{"formula": "TiMoSe₄", "sg": "C2/m", "xc": "optB86b-vdW", "N(E) within ~0.4 eV of E_F [states/eV per atom]": 0.632}
{"formula": "GeSi₁₁", "sg": "Fmm2", "case": "neutral point defect V(Si) (site 7 of 8), 36-atom cell", "xc": "PBEsol", "remark": "doubtful", "M_tot per cell [Bohr magnetons]": 0.275, "maximum site-projected spin moment [Bohr magnetons]": 0.029}
{"formula": "Cd₅SeTe₄", "sg": "I4̄m2", "case": "neutral point defect Cdᵢ, 30-atom cell, from the pure elements", "xc": "r2SCAN", "formation energy E_f [eV]": 1.98}
{"formula": "YAu5", "sg": "F-43m", "case": "neutral Y vacancy, 24-atom cell", "xc": "PBEsol", "N(E) within ~0.4 eV of E_F [states/eV per atom]": 0.418}
{"formula": "NbCrPt₆", "sg": "P4/mmm", "case": "point defect Mo(Cr), 1 in 4", "xc": "PET-OMat-S (machine-learned potential)", "ΔE_sub [eV]": 0.58}
{"formula": "PtHg", "case": "(110)-oriented slab, about 8 Å thick, with Cd for the outermost Hg", "xc": "LDA (VWN)", "N(E) within ~0.2 eV of E_F [states/eV per atom]": 0.358}
{"formula": "HfZr₃S₈", "case": "isolated sheet", "xc": "HSE06", "ionization potential [eV]": 7.08}
{"formula": "As10Te3", "sg": "R-3m", "xc": "MS-B86bl", "N(E) within ~0.4 eV of E_F [states/eV per atom]": 0.164}
{"formula": "PtAgBi₆", "sg": "R3̄", "xc": "PBEsol", "remark": "doubtful", "N(E) within ~0.4 eV of E_F [states/eV per atom]": 0.466}
{"formula": "Nb₂CuAl₃", "sg": "P6₃/mmc", "xc": "r2SCAN", "lattice constant a [Å]": 5.123, "c-axis lattice parameter [Å]": 7.952, "density ρ [g/cm3]": 6.069, "mean nearest-neighbour (NN) spacing [Å]": 2.621, "Nb–neighbour distance averaged over the 16 closest atoms [Å]": 2.986}
{"formula": "Mn₅FeCo₄ (110) surface", "sg": "P4/mmm", "case": "4.0 Å film", "xc": "r2SCAN", "surface energy σ [J/m2]": 2.05}
{"formula": "Mg12CSe11", "sg": "R3", "case": "far pair", "xc": "HSE06", "remark": "doubtful: it includes the strain energy of another functional's geometry", "pair interaction energy E_int (negative values indicate attraction) [eV]": -0.236}